Calculated properties

| Crystal | Space group | System | Method | Remark | Result | experiment |
|---|---|---|---|---|---|---|
| Sc4ZrAu5 | #12 | (40-1) surface plane | DFT-r2SCAN | - | work function 3.55 eV | - |
| NaCdSb | #61 | - | G0W0@r2SCAN (with r2SCAN's spin-orbit coupling added) | - | theoretical least direct gap by G0W0 with spin-orbit coupling 0.20 eV; theoretical excess of the least direct gap over the band gap by G0W0 with spin-orbit coupling 0.00 eV | - |
| Bi2OF4 | #2 | - | DFT-HSE06 | - | theoretical least direct gap 5.68 eV | - |
| BONH2 | Pna21 | - | DFT-r2SCAN | - | volume 6.2 Å³/atom | - |
| r-BN | R3m | (0001) surface | DFT-r2SCAN | - | surface energy 0.06 J/m2 | - |
| YSc4O | #63 | - | DFT-r2SCAN | - | phonon-limited resistivity at 300 K along the best direction 74.09 μΩ cm | - |
| In6Se2S5 | P-1 | - | DFT-r2SCAN | - | density 5.53 g/cm³; cohesive energy 3.25 eV/atom; states at Fermi level 0.303 per eV per atom | - |
| Mg2W3O8 | P63mc | temperature: 300 | DFT-r2SCAN | - | lattice thermal conductivity along c at 300 K by the Boltzmann equation in r2SCAN 11.34 W/(m K) | - |
| tin monoxide (SnO) | #186 | - | TASK | - | theoretical excess of the least direct gap over the band gap in TASK 0.28 eV | - |
| HfBeSi | #194 | (11-24) surface plane | DFT-r2SCAN | - | work function 4.34 eV | - |
| NiRhIn2 | #225 | - | r2SCAN+rVV10 | - | volume 15.7 Å³/atom | - |
| CaMg2Bi2 | #164 | (10-11) surface plane | DFT-r2SCAN | - | ionization energy 3.95 eV | - |
| CsCl-type CsF | Pm-3m | - | r2SCAN+rVV10 | - | density 5.41 g/cm³; energy above competing phases 51 meV/atom; cohesive energy 3.68 eV/atom | CsF (B1, Fm-3m): density 4.5 g/cm³; CsF (Fm-3m): cohesive energy 171.5 kcal/mol |
| zincblende magnesium sulfide | - | - | r2SCAN+rVV10 | - | shear modulus 21 GPa; Young's modulus 56 GPa | - |
| Fe2HfGe | #225 | - | r2SCAN+rVV10 | - | volume 12.9 Å³/atom | - |
| Sc12Ni6Ge | #204 | - | r2SCAN, with independent particles | - | film's extinction coefficient k at 193 nm 1.77; film's refractive index n at 193 nm 0.97 | - |
| Ba3NiO4 | R-3 | - | r2SCAN+U | - | formation energy -2.40 eV/atom | - |
| FeAl3O6 | #146 | temperature: 300, grain: 20, mass of: Fe, mass: 27.0 | Boltzmann equation in r2SCAN+U, with Fe's mass set to 27 | without scattering by spins | mean lattice thermal conductivity at 300 K by the Boltzmann equation in r2SCAN+U, with one element's mass changed 23.89 W/(m K); lattice thermal conductivity in its best direction at 300 K by the Boltzmann equation in r2SCAN+U, with one element's mass changed 23.95 W/(m K); lattice thermal conductivity in its worst direction at 300 K by the Boltzmann equation in r2SCAN+U, with one element's mass changed 23.77 W/(m K); ratio of the best direction's lattice thermal conductivity to the worst's at 300 K by the Boltzmann equation in r2SCAN+U, with one element's mass changed 1.01; mean lattice thermal conductivity with one isotope of each element at 300 K by the Boltzmann equation in r2SCAN+U, with one element's mass changed 23.93 W/(m K); lattice thermal conductivity along a at 300 K by the Boltzmann equation in r2SCAN+U, with one element's mass changed 23.95 W/(m K) | - |
| MnGeO4 | #65 | temperature: 300, grain: 20 | DFT-r2SCAN | - | share of the heat-carrying phonons' scattering that is by four-phonon collisions at 300 K by the Boltzmann equation in r2SCAN 3.6 %; free path beyond which half of the heat is carried at 300 K by the Boltzmann equation in r2SCAN 73.8 nm | - |
| Np3O8 | Pm | - | DFT-r2SCAN | - | theoretical least direct gap 0.75 eV | - |
| Ta3C2H | #160 | - | DFT-r2SCAN | - | formation energy -0.58 eV/atom | - |
| CsDySb2Te5 | Pnma | - | DFT-r2SCAN | - | volume 37.9 Å³/atom | - |
| vanadyl molybdate (VMoO5) | #85 | (101) surface plane | DFT-r2SCAN | perhaps lowered by a distortion | surface energy 0.26 J/m2 | - |
| Na2PdH6 | #225 | - | r2SCAN+rVV10 | - | bulk modulus 26 GPa | - |